Calculated properties

vitreous In2O3, reaction In-O + NH3 → In-NH2 + H-O of one molecule with one In-O bond, one representative 2.16 Å bond, the attacked indium having 6 O neighbours and the leaving O having 4 In neighbours at 100°, 110° and 127° from the bond, in the reacted configuration
functional: r2SCAN+rVV10
remark: a learned potential made the glass; other bonds change too
leaving-group distance d(In–O_lg) at the attacked In: 3.30 Å
In–N_mol distance at the attacked In: 2.08 Å
distance between the attacking molecule's nitrogen and the transferring hydrogen: 2.58 Å
O(leaving)–H(transferred) distance: 1.03 Å